DFT results

According to DFT-LDA, Li3Cd (110) (Fm-3m) (9.3 Å slab) has a surface energy of 0.85 J/m². According to PET-MAD-S 1.6 (machine-learned potential), a (110)-oriented surface of InBi (indium bismuthide) (F-43m) (9.7 Å slab) has a surface energy of 0.36 J/m². In experiments on the (110) surface of ZnSe (F-43m), the surface energy is 0.6 J/m² ((110) face, fracture energy, fracture experiments). At the PET-OMat-S+D3(BJ) (machine-learned potential) level, the (110) surface of zinc-blende ZnSe (F-43m) (12.0 Å film) shows a surface energy of 0.55 J/m². According to GGA-PBE, the (11-20) surface of InAl2NP2 (P3m1) (5.6 Å film) has a surface energy of 0.45 J/m².